cotunnite-type calcium hydride, neutral hydrogen vacancy defect (11-fold site), 24-atom cell, Ca-rich growth conditions by SevenNet-0 (machine-learned potential) → defect formation energy -0.23 eV
Y2In2Ga3AlN8 (Pm) by DFT-PBE (remark: doubtful) → hole mass (harmonic mean over directions) 0.827 m_e
hafnia (Pca21, orthorhombic), (100) surface, d_slab = 10.4 Å by DFT-PBEsol → mean distance to the nearest neighbour 1.994 Å, distance between the film's outermost nuclei 10.11 Å, shortest distance between two atoms 1.953 Å
Mg2SnSiN4 (I-4), (100) surface, 11.8 Å film by DFT (LDA) → ionization energy 5.31 eV
KScHfSnO6 (Pm) by hybrid DFT (HSE06) → calculated band gap 4.11 eV
thorium cobalt silicide (ThCoSi3) (I4mm, tetragonal) by DFT-PBEsol → volume 16.0 Å³/atom
B20 RuGe, (001) surface, d_slab = 4.8 Å by revPBE (remark: doubtful: it includes the strain energy of another functional's geometry) → surface energy 1.10 J/m2
SnPt2S2Se4 (C2, monoclinic), two-dimensional structure, 1 ML by r2SCAN+D3(BJ) (remark: doubtful) → mean electron mass 0.81 m_e
AgAl3 (R-3m), (010) surface, 7.2 Å film by vdW-DF-C09 → work function 3.97 eV
CoC2N2S2 (C2/m), sheet, 1 layer by r2SCAN+rVV10 → largest spin moment on one atom 0.906 μB
hafnium tungsten aluminum carbide (Hf3W3Al2C4) (P3m1, trigonal), hafnium-site yttrium (site 2 of 3), site fraction 1/12 by DFT-PBEsol (remark: doubtful: the cells may differ in a second way, such as a distortion that only some of them made, so their differences needn't come from the stated change) → substitution energy 0.94 eV
NbMo (Cmmm), (100) surface, 9.7 Å film by optB88-vdW → work function 4.05 eV
alpha-cristobalite germania, (001) surface, d_slab = 14.4 Å by DFT-PBEsol → ionization energy 8.07 eV
D0a MoNi3, (100) surface, d_slab = 6.3 Å by DFT-PBEsol → surface energy 2.59 J/m2
In3PAsSb (Imm2, orthorhombic), antimony-site tin, site fraction 1/5 by DFT-PBEsol (remark: doubtful) → net spin moment of the cell 0.222 μB, largest spin moment on one atom 0.032 μB
magnesium zinc oxide (MgZn5O6) (R3, rhombohedral) by DFT (r2SCAN) → lattice constant a 5.620 Å, lattice constant c 15.62 Å
calcium zinc phosphide (CaZn2P2) (P-1, triclinic), neutral zinc vacancy defect, +1.5% biaxial (10-10) strain, 30-atom supercell, elemental reference states by PET-OMAD-S (machine-learned potential) → defect formation energy 2.26 eV
HfZrO4 (P-4m2) by PBE0@PBE → calculated widest gap near the Fermi level 6.994 eV, calculated gap between filled and empty levels 6.994 eV
titanium bismuth aluminum oxide (TiBi2AlO6) (R-3, rhombohedral), (11-20) surface, d_slab = 5.5 Å by DFT (r2SCAN) → ionization energy 3.62 eV
TaNbC2 (R-3m) by DFT-PBE → density of states within about 0.2 eV of the Fermi level 0.345 states/eV per atom, mean Fermi velocity 7.493 10⁵ m/s
Hf4AgZnAl4Ga2 (P-1, triclinic) by PET-OMAD-S (machine-learned potential) → volume 16.7 Å³/atom
2H-silicon carbide, silicon-site indium, site fraction 1/18 by DFT-PBE (remark: doubtful: the moment doesn't fit the electron count, so bands are partly filled on this k-mesh) → calculated widest gap near the Fermi level 2.156 eV, calculated gap between filled and empty levels 0.000 eV; vs experiment: undoped SiC (2H, P63mc): band gap = 3.2 eV
w-boron nitride, (11-20) surface, d_slab = 12.8 Å by HSE06@PBE → ionization energy 7.55 eV
TaMoS4 (P-6m2), Fe substituting for Ta, 1 in 4 by PBE+D3(BJ) (remark: doubtful) → lattice constant a 3.189 Å, lattice constant c 11.96 Å, mean distance from the doped site to its 6 nearest neighbours 2.325 Å, change in volume per atom -2.730 %
rhombohedral lithium niobate (R3c, rhombohedral), (11-20) surface, d_slab = 5.1 Å by HSE06@PBE → calculated smallest direct gap 5.498 eV; vs experiment: bulk LiNbO3 (R3c): smallest direct gap = 3.9 eV (single crystal, 298 K, direct transition)
Fe2SSe (P4mm, tetragonal), two-dimensional structure, thickness of 4 layers by rev-vdW-DF2 (remark: doubtful) → mean distance to the nearest neighbour 2.194 Å, height between the outermost atoms 18.37 Å, mean spacing of the layers 5.251 Å
Cd3Zn3S4Se2 (P3m1, trigonal), neutral zinc vacancy defect (site 3 of 3), 36-atom simulation cell by WC (remark: doubtful: the moment doesn't fit the electron count, so bands are partly filled on this k-mesh) → net spin moment of the cell 1.105 μB, largest spin moment on one atom 0.134 μB
ZrNbCN (P4/mmm, tetragonal), neutral carbon vacancy defect, 32-atom simulation cell by DFT (r2SCAN) → density of states within about 0.4 eV of the Fermi level 0.361 states/eV per atom
aluminum gallium hydride (AlGa3H12) (R-3m, rhombohedral) by PET-OMat-S (machine-learned potential) → volume 12.5 Å³/atom
Al2InB3As6 (Cm, monoclinic) by DFT (r2SCAN) → mean electron mass 0.11 m_e
beta-gallium(II) sulfide (P63/mmc, hexagonal), neutral sulfur-on-gallium antisite, 32-atom cell, S-rich growth conditions by SevenNet-0 (machine-learned potential) (remark: doubtful: it includes the strain energy of another functional's geometry) → defect formation energy 1.44 eV
SnGe7SSe7 (Pm, monoclinic) by LAK → calculated widest gap near the Fermi level 1.014 eV, calculated gap between filled and empty levels 1.014 eV